Simulation summary

Formula	Space group	Method	Remark	ω_max(Γ) [1/cm]
orthorhombic YPb2	Cmcm	PET-MAD-S 1.6 (machine-learned potential)	without LO-TO splitting	144